Simulation summary

crystal & method & proportion of the phonon thermal conductivity due to interband tunnelling at 300 K in r2SCAN [%] & ratio of maximum to minimum directional lattice thermal conductivity at 300 K from the Boltzmann transport equation with the r2SCAN functional & lowest principal lattice thermal conductivity at 300 K from the phonon Boltzmann equation with r2SCAN force constants [W/(m K)] & mean relative phonon linewidth at 300 K (r2SCAN) [%] & Tr(κ$_L$)/3 at 300 K from DFT (r2SCAN) and the Boltzmann transport equation [W/(m K)] & measured \\
\hline
kyanite (Al$_2$SiO$_5$) & Boltzmann equation in r2SCAN & 4.00 & 1.24 & 21.46 & 0.8 & 23.43 & thermal conductivity 14.1 W/(m K) (kyanite, 298 K, mean over directions, natural) \\
matlockite-type TbOCl & Boltzmann equation in r2SCAN & 3.00 & 4.85 & 1.57 & 2.2 & 5.61 & - \\